[DFT-r2SCAN] melt-quenched amorphous InGaZnO4 (quench rate 3 K/ps), Ga atom (bonded to 4 O; 3.20 Å from the defect) at an O vacancy holding one H (charge +1; as H on metal; the missing O was bonded to 2 In, 1 Ga and 1 Zn; nearest metals In at 2.1 Å, Zn at 2.2 Å, Ga at 2.2 Å, In at 2.8 Å and Ga at 3.3 Å) (remark: not checked against measurements; a learned potential made the glass; includes a lasting rearrangement of the glass; without the cell's charged background, about 0.2 eV higher per unit of positive charge; with the core hole its sign may differ): Ga 1s XPS binding energy shift (initial-state approximation) referenced to the mean of all Ga sites in the defect-free film = 0.23 eV, Ga 1s BE shift (initial state only, same atom, defective minus pristine) = 0.24 eV